Formula; Symmetry; Case; Theory; Remark; Electron capture cross-section σ_n at room temperature via direct multiphonon emission, defect charge q = -1 before capture [cm²]
wurtzite GaN; P63mc; vacancy of Ga next to interstitial F, net spin 1 μB at charge -1 and 0 μB at charge -2; DD-r2SCAN + one-dimensional multiphonon theory with HSE06 coupling; such values missed their lab check badly, and real capture can be far faster; 1.8e-19